the aqueous cleavage of the Si-N bond of Si(NH2)3-N(SiH3)2 (a cluster model of silicon nitride) by water (helped by ethylenediamine), 3 further explicit waters, etchant at 1 mol/L, an alternative to the lowest path found, associative path | ωB97M-V/C-PCM//B3LYP-D4 (remark: this method missed its lab check; ωB97M-V's Si-N barriers are far below those from measured etch rates) | Gibbs energy barrier at 25 °C (largest rise from the reactants or any minimum reached first) 91.5 kJ/mol
breaking of the Si-O bond in a cluster model of SiO2, SiF3-OSiH3, on reaction with HCl in the aqueous phase, associative mechanism, 3 additional explicit waters, preformed etchant complex at 1 mol/L | ωB97M-V/C-PCM//B3LYP-D4 (remark: this method missed its lab check) | Gibbs energy barrier at 25 °C (largest rise from the reactants or any minimum reached first) 87.7 kJ/mol | log10 of the Eyring rate per bond in s⁻¹ (25 °C, 1 mol/L of preassociated etchant) -2.6
Si-Si bond scission by HF2⁻(aq) across the SiH-Si dimer of the H-passivated Si9 cage cut from Si(100) to model silicon, associative pathway, 3 additional explicit waters, etchant concentration 1 mol/L | LC-ωPBE-D3(BJ)/SMD//B3LYP-D4 (remark: this method missed its lab check) | Gibbs energy barrier at 25 °C (largest rise from the reactants or any minimum reached first) 96.7 kJ/mol | log10 of the Eyring rate per bond in s⁻¹ (25 °C, 1 mol/L of etchant) -4.1
hydrolysis of the Si–O bond in the SiO2 cluster model SiF3-OSi(OH)3 by H2O in aqueous solution, pure water, 3 explicit water molecules added, via the associative pathway | PBE0-D3(BJ)/SMD//B3LYP-D4 (remark: this method missed its lab check) | Gibbs energy barrier at 25 °C (largest rise from the reactants or any minimum reached first) 28.9 kJ/mol | log10 of the Eyring rate per bond in s⁻¹ (25 °C, in pure water) 7.7
the aqueous cleavage of the Ga-O bond of Ga(OH)2(H2O)-OSn(OH)3 (a cluster model of an oxide of In, Ga, Zn or Sn, such as IGZO or ITO) by acid hydrolysis with H3O⁺, 3 further explicit waters, etchant at 1 mol/L, hydrolysis | ωB97M-V/SMD//B3LYP-D4 (remark: this method missed its lab check; the metal has fewer neighbors than in many solids, so may react far more easily than its film; the metal may hold too few waters; ωB97M-V's barriers on metals are below measured ones; forms with a further bridge, which can be much lower, were left out) | Gibbs energy barrier at 25 °C (largest rise from the reactants or any minimum reached first) 53.8 kJ/mol | log10 of the Eyring rate per bond in s⁻¹ (25 °C, 1 mol/L of etchant) 3.4
the aqueous oxidation of the Ge-H bond of GeH(GeH3)2-H (a cluster model of germanium) by H2O2 with NH3, 3 further explicit waters, etchant at 1 mol/L, its parts already together, one-step oxidation | ωB97M-V/C-PCM//B3LYP-D4 (remark: this method missed its lab check; B3LYP-D4 and ωB97M-V disagree, so the saddle may be misplaced; probably too high, as this functional overestimates saddles with a long O-O bond; ωB97M-V's barriers for Ge and SiGe are far above those from measured etch rates) | Gibbs energy barrier at 25 °C (largest rise from the reactants or any minimum reached first) 177.1 kJ/mol | log10 of the Eyring rate per bond in s⁻¹ (25 °C, 1 mol/L of preassociated etchant) -18.2
Si–N bond cleavage by aqueous HF2⁻ in the silicon nitride cluster model SiF3-N(SiH3)2, associative pathway, 3 additional explicit waters, etchant concentration 1 mol/L | PBE0-D3(BJ)/SMD//B3LYP-D4 (remark: this method missed its lab check; ωB97M-V's Si-N barriers are far below those from measured etch rates) | Gibbs energy barrier at 25 °C (largest rise from the reactants or any minimum reached first) 35.6 kJ/mol | log10 of the Eyring rate per bond in s⁻¹ (25 °C, 1 mol/L of etchant) 6.6
hydrolytic Si–N scission mediated by aqueous H2SO4 in a Si(NHSiH3)2F-NHSiH3 cluster representing silicon nitride, 3 extra explicit H2O, [preassociated etchant] = 1 M, associative alternative to the lowest-energy path found | r²SCAN-D4/SMD//B3LYP-D4 (remark: this method missed its lab check; rough, as a constrained structure stands in for a saddle; ωB97M-V's Si-N barriers are far below those from measured etch rates) | Gibbs energy barrier at 25 °C (largest rise from the reactants or any minimum reached first) 65.1 kJ/mol
the aqueous cleavage of the Si-Si bond of Si(SiH3)F2-SiH3 (a cluster model of silicon) by NH3, 3 further explicit waters, etchant at 1 mol/L, associative path | r²SCAN-D4/SMD//B3LYP-D4 (remark: this method missed its lab check) | Gibbs energy barrier at 25 °C (largest rise from the reactants or any minimum reached first, even off the path) 105.5 kJ/mol | log10 of the Eyring rate per bond in s⁻¹ (25 °C, 1 mol/L of etchant) -5.7
Ge(GeH3)3-H oxidation at the Ge-H bond (Ge cluster model, oxidant: H2O2, solvent: water), 3 additional explicit water molecules, 1 M etchant, single-step oxidation | ωB97M-V/C-PCM//B3LYP-D4 (remark: this method missed its lab check; B3LYP-D4 and ωB97M-V disagree, so the saddle may be misplaced; probably too high, as this functional overestimates saddles with a long O-O bond; ωB97M-V's barriers for Ge and SiGe are far above those from measured etch rates) | Gibbs energy barrier at 25 °C (largest rise from the reactants or any minimum reached first) 164.3 kJ/mol | log10 of the Eyring rate per bond in s⁻¹ (25 °C, 1 mol/L of etchant) -16.0
reaction of H3O⁺(aq) with the low-k SiOCH model cluster Si(CH3)2(OH)-CH3 that hydrolyzes the Si–C bond, microsolvated by 3 additional H2O, c(etchant) = 1 mol/L, dissociative path | PBE0-D3(BJ)/SMD//B3LYP-D4 (remark: this method missed its lab check; probably too high, as the hydronium must stay beside the bond) | Gibbs energy barrier at 25 °C (largest rise from the reactants or any minimum reached first) 151.2 kJ/mol | log10 of the Eyring rate per bond in s⁻¹ (25 °C, 1 mol/L of etchant) -13.7
Al-N bond breaking by acid hydrolysis (H3O⁺, aqueous) in the Al(OH)2(H2O)-NHAl(OH)2(H2O) cluster model of AlN, 3 extra explicit H2O, [etchant] = 1 M, hydrolysis pathway | DLPNO-CCSD(T)/CBS//B3LYP-D4 plus ωB97M-V/SMD solvation (remark: this method missed its lab check; the metal has fewer neighbors than in many solids, so may react far more easily than its film; the metal may hold too few waters; ωB97M-V's barriers on metals are below measured ones; forms with a further bridge, which can be much lower, were left out) | Gibbs energy barrier at 25 °C (largest rise from the reactants or any minimum reached first) 64.3 kJ/mol | log10 of the Eyring rate per bond in s⁻¹ (25 °C, 1 mol/L of etchant) 1.5
silicon–carbon bond cleavage by HF under aqueous conditions for SiC or SiCO modeled as the cluster Si(CH2SiH3)2(OH)-CH2SiH3, microsolvated by 3 extra waters, 1 mol/L etchant, associative route, not the most favorable path found | ωB97M-V/C-PCM//B3LYP-D4 (remark: this method missed its lab check) | Gibbs energy barrier at 25 °C (largest rise from the reactants or any minimum reached first) 171.5 kJ/mol
HF2⁻-mediated B–N bond scission in the SiBN model cluster B(OH)2-NHSiH3 in water, associative pathway, 3 additional explicit waters, etchant concentration 1 mol/L | ωB97M-V/SMD//B3LYP-D4 (remark: this method missed its lab check) | Gibbs energy barrier at 25 °C (largest rise from the reactants or any minimum reached first) 67.0 kJ/mol | log10 of the Eyring rate per bond in s⁻¹ (25 °C, 1 mol/L of etchant) 1.1 | log10 of the second-order Eyring rate constant per bond in L mol⁻¹ s⁻¹ (25 °C, dilute limit) 1.1
the aqueous cleavage of the Si-N bond of Si(NH2)3-N(SiH3)2 (a cluster model of silicon nitride) by HF with HCl, 3 further explicit waters, etchant at 1 mol/L, its parts already together, associative path | PBE0-D3(BJ)/SMD//B3LYP-D4 (remark: this method missed its lab check; probably overstates the barrier, as another protonated group would leave first; ωB97M-V's Si-N barriers are far below those from measured etch rates) | Gibbs energy barrier at 25 °C (largest rise from the reactants or any minimum reached first) 75.6 kJ/mol | log10 of the Eyring rate per bond in s⁻¹ (25 °C, 1 mol/L of preassociated etchant) -0.5
the aqueous cleavage of the Si-C bond of SiF-CH2 at a corner of the cage Si4(CH2)6, whose other corners bear H (a cluster model of SiC) by HF2⁻, 3 further explicit waters, etchant at 1 mol/L, an alternative to the lowest path found, direct path with no adduct | ωB97M-V/C-PCM//B3LYP-D4 (remark: this method missed its lab check) | Gibbs energy barrier at 25 °C (largest rise from the reactants or any minimum reached first) 172.6 kJ/mol
the aqueous cleavage of the Si-Si bond of SiH(OH)2-SiH3 (a cluster model of silicon) by HF2⁻, 3 further explicit waters, etchant at 1 mol/L, associative path | LC-ωPBE-D3(BJ)/SMD//B3LYP-D4 (remark: this method missed its lab check) | Gibbs energy barrier at 25 °C (largest rise from the reactants or any minimum reached first) 77.2 kJ/mol | log10 of the Eyring rate per bond in s⁻¹ (25 °C, 1 mol/L of etchant) -0.7
aqueous cleavage of the Si-O bond of Si(CH2SiH3)(OH)2-OSiH3 (a cluster model of a low-k film or a silane's monolayer) by H3PO4, associative pathway, 3 additional explicit waters, etchant concentration 1 mol/L | LC-ωPBE-D3(BJ)/SMD//B3LYP-D4 (remark: this method missed its lab check) | Gibbs energy barrier at 25 °C (largest rise from the reactants or any minimum reached first) 82.5 kJ/mol | log10 of the Eyring rate per bond in s⁻¹ (25 °C, 1 mol/L of etchant) -1.7
In–P bond scission in aqueous In(OH)2(H2O)-PH2, a molecular model of InP, by H2O with the aid of NH3, alternative path (not the lowest found) with the incoming ligand adding to the metal first, 3 extra explicit waters, 1 M etchant | PBE0-D3(BJ)/SMD//B3LYP-D4 (remark: this method missed its lab check; the metal has fewer neighbors than in many solids, so may react far more easily than its film; the metal may hold too few waters; ωB97M-V's barriers on metals are below measured ones) | Gibbs energy barrier at 25 °C (largest rise from the reactants or any minimum reached first) 101.3 kJ/mol
aqueous Ge–Sn oxidation reaction between H2O2 and the GeF3–SnH3 molecular cluster model of GeSn, 3 additional explicit water molecules, 1 M etchant, stepwise oxidation | PBE0-D3(BJ)/SMD//B3LYP-D4 (remark: this method missed its lab check) | Gibbs energy barrier at 25 °C (largest rise from the reactants or any minimum reached first, even off the path) 89.9 kJ/mol | log10 of the Eyring rate per bond in s⁻¹ (25 °C, 1 mol/L of etchant) -3.0
wet-etch step in which H2F3⁻(aq) cleaves the Si-Si bond of SiH3-SiH3 (cluster model of Si), microsolvated by 3 extra waters, 1 mol/L etchant, associative route, not the most favorable path found | ωB97M-V/C-PCM//B3LYP-D4 (remark: this method missed its lab check) | Gibbs energy barrier at 25 °C (largest rise from the reactants or any minimum reached first) 108.8 kJ/mol
aqueous SiH(GeH3)(SiH3)-GeH3 + F⁻ reaction (Si–Ge cleavage, SiGe cluster model), microsolvated by 3 extra waters, 1 mol/L etchant, associative route, not the most favorable path found | LC-ωPBE-D3(BJ)/SMD//B3LYP-D4 (remark: this method missed its lab check; rough, as a constrained structure stands in for a saddle; ωB97M-V's barriers for Ge and SiGe are far above those from measured etch rates) | Gibbs energy barrier at 25 °C (largest rise from the reactants or any minimum reached first) 116.4 kJ/mol
the aqueous cleavage of the Ge-H bond of GeH(SiH3)2-H (a cluster model of SiGe) by F⁻, 3 further explicit waters, etchant at 1 mol/L, direct path with no adduct | ωB97M-V/C-PCM//B3LYP-D4 (remark: this method missed its lab check; ωB97M-V's barriers for Ge and SiGe are far above those from measured etch rates) | Gibbs energy barrier at 25 °C (largest rise from the reactants or any minimum reached first) 183.2 kJ/mol | log10 of the Eyring rate per bond in s⁻¹ (25 °C, 1 mol/L of etchant) -19.3
aqueous cleavage of the Si-H bond of Si-H at a corner of a ten-atom cage cut from silicon and capped with H, as on a (111) face (a cluster model of silicon) by water, pure water, 3 explicit water molecules added, via the associative pathway | PBE0-D3(BJ)/SMD//B3LYP-D4 (remark: this method missed its lab check) | Gibbs energy barrier at 25 °C (largest rise from the reactants or any minimum reached first) 135.1 kJ/mol | log10 of the Eyring rate per bond in s⁻¹ (25 °C, in pure water) -10.9
attack by H2O2, with retention of its O–O bond, that ruptures the Ge–O bond of a GeF3-OGe(OH)3 cluster representing GeO2 in aqueous medium, microsolvated by 3 extra waters, 1 mol/L etchant, associative route, not the most favorable path found | LC-ωPBE-D3(BJ)/SMD//B3LYP-D4 (remark: this method missed its lab check; rough, as a constrained structure stands in for a saddle) | Gibbs energy barrier at 25 °C (largest rise from the reactants or any minimum reached first) 45.2 kJ/mol
aqueous cleavage of the Zn-O bond of Zn(OH)(H2O)2-OZn(OH)(H2O)2 (a cluster model of an oxide of In, Ga, Zn or Sn, such as IGZO or ITO) by NH2OH (by its O), 3 extra explicit H2O, [etchant] = 1 M, incoming ligand coordinates to the metal first | PBE0-D3(BJ)/SMD//B3LYP-D4 (remark: this method missed its lab check; the metal has fewer neighbors than in many solids, so may react far more easily than its film; the metal may hold too few waters; ωB97M-V's barriers on metals are below measured ones; forms with a further bridge, which can be much lower, were left out) | Gibbs energy barrier at 25 °C (largest rise from the reactants or any minimum reached first, even off the path) 45.2 kJ/mol | log10 of the Eyring rate per bond in s⁻¹ (25 °C, 1 mol/L of etchant) 4.9
aqueous reaction Si(NH2)2F-NH2 + F⁻ (Si–N cleavage, SiN_x cluster model), associative pathway, 3 additional explicit waters, etchant concentration 1 mol/L | ωB97M-V/C-PCM//B3LYP-D4 (remark: this method missed its lab check; ωB97M-V's Si-N barriers are far below those from measured etch rates) | Gibbs energy barrier at 25 °C (largest rise from the reactants or any minimum reached first) 82.6 kJ/mol | log10 of the Eyring rate per bond in s⁻¹ (25 °C, 1 mol/L of etchant) -1.7
Si–O bond scission by water in the low-k SiOCH cluster model Si(CH3)(OH)2–OSi(OH)3 under aqueous conditions, pure water, 3 explicit water molecules added, via the associative pathway | LC-ωPBE-D3(BJ)/SMD//B3LYP-D4 (remark: this method missed its lab check) | Gibbs energy barrier at 25 °C (largest rise from the reactants or any minimum reached first) 102.0 kJ/mol | log10 of the Eyring rate per bond in s⁻¹ (25 °C, in pure water) -5.1
the aqueous oxidation of the Si-Si bond of Si(OSiH3)(SiH3)2-SiH3 (a cluster model of silicon under its native oxide) by peracetic acid, 3 further explicit waters, etchant at 1 mol/L, multistep oxidation | ωB97M-V/SMD//B3LYP-D4 (remark: this method missed its lab check) | Gibbs energy barrier at 25 °C (largest rise from the reactants or any minimum reached first) 96.4 kJ/mol | log10 of the Eyring rate per bond in s⁻¹ (25 °C, 1 mol/L of etchant) -4.1 | log10 of the second-order Eyring rate constant per bond in L mol⁻¹ s⁻¹ (25 °C, dilute limit) -4.1
the aqueous cleavage of the Ge-O bond of GeH2(GeH3)-OH (a cluster model of germanium) by HF2⁻, 3 further explicit waters, etchant at 1 mol/L, an alternative to the lowest path found, associative path | ωB97M-V/SMD//B3LYP-D4 (remark: this method missed its lab check; rough, as a constrained structure stands in for a saddle) | Gibbs energy barrier at 25 °C (largest rise from the reactants or any minimum reached first) 59.5 kJ/mol
the aqueous oxidation of the Si-Si bond of SiH3-SiH3 (a cluster model of silicon) by HO2⁻, 3 further explicit waters, etchant at 1 mol/L, an alternative to the lowest path found, multistep oxidation | LC-ωPBE-D3(BJ)/SMD//B3LYP-D4 (remark: this method missed its lab check) | Gibbs energy barrier at 25 °C (largest rise from the reactants or any minimum reached first) 84.7 kJ/mol
HF2⁻-mediated Ge–Si bond scission in the SiGe model cluster GeHF2-SiH3 in water, associative pathway, 3 additional explicit waters, etchant concentration 1 mol/L | PBE0-D3(BJ)/SMD//B3LYP-D4 (remark: this method missed its lab check; B3LYP-D4 and ωB97M-V disagree, so the saddle may be misplaced; ωB97M-V's barriers for Ge and SiGe are far above those from measured etch rates) | Gibbs energy barrier at 25 °C (largest rise from the reactants or any minimum reached first) 150.4 kJ/mol | log10 of the Eyring rate per bond in s⁻¹ (25 °C, 1 mol/L of etchant) -13.6